## a single Al adatom on Al(111) with Si in a quarter of its top layer
r2SCAN+rVV10 results
remark: the added element's arrangement is assumed
d_min(adatom–Al) at the saddle point of the lowest-energy hopping path: 2.57 Å
height above the topmost atom of the clean surface at the saddle point of the lowest-barrier hop: 1.92 Å
abs(μ_spin) on the adatom (Hirshfeld, easiest-hop saddle): 0.00 μ_B